Calculated properties

rhombohedral YOF (space group R3̄m, rhombohedral), Cr at an interstitial site by r2SCAN with HSE06 band edges (remark: a lower state may be missing; less sure for a partly filled d or f shell; an unsure finite-size correction; the carriers may be the host's own; a charge may not be stable; the host's gap may be too narrow) -> (4+/3+) defect level above the top of the valence band 0.56 eV, (4+/3+) defect level below the bottom of the conduction band 6.08 eV
orthorhombic Ta₃N₅, Pb dopant on a Ta site, 8f Wyckoff site, 6 N neighbours, mean distance 2.09 Å by DD-RSH-CAM (remark: spin-orbit coupling matters here, and is left out; this method missed its lab check) -> (3+/-) defect level above the top of the valence band 1.13 eV, (3+/-) defect level below the bottom of the conduction band 1.18 eV
AlSb, B at an interstitial site by G0W0 from r2SCAN + r2SCAN+rVV10 relaxation energies (remark: a charge may not be stable; a lower state may be missing; spin-orbit coupling matters here, and is left out; not converged with the cell's size; not checked against measurements) -> (-/2-) defect level above the top of the valence band 1.77 eV
ordered In₀.₁₂₅Al₀.₈₇₅N (space group Cm, monoclinic), Mn at an interstitial site, alloy with an ordered atomic arrangement by r2SCAN with HSE06 band edges (remark: a lower state may be missing; less sure for a partly filled d or f shell; the host's gap may be too narrow) -> (2+/0) defect level above the top of the valence band 3.39 eV, (2+/0) defect level below the bottom of the conduction band 1.14 eV